Calculated properties

According to r²SCAN, substitutional Au on the Pt site in Pd$_{6}$PtCr (P4/mmm, No. 123) (1 out of 4) (remark: doubtful) has a total magnetization of the cell of 8.534 μB.

At the DFT-LDA level, substitutional Mn on the Sb site (3-fold site) in Sb$_{2}$AsS$_{2}$ (C2/m, No. 12) (1 out of 12) shows a calculated energy of the lowest unoccupied state relative to the highest occupied state of 0.151 eV.

At the r2SCAN+rVV10 level, a neutral missing Al atom in AlPd$_{4}$Ti$_{3}$ (Pmma, No. 51) (32 atoms/cell) shows an average DOS within approximately ±0.4 eV of the Fermi level of 0.787 states/eV per atom, a DOS spin polarization near E$_{F}$ of 22.58 %, a total magnetization of the cell of 8.919 μB and a highest spin moment of any atom of 0.759 μB.

At the MACE-MPA-0 (machine-learned potential) level, substitutional Co on the Ru site in Ni$_{2}$RuMgC (P4/mmm, No. 123) (1 out of 6) shows an energy of substitution of -0.1 eV.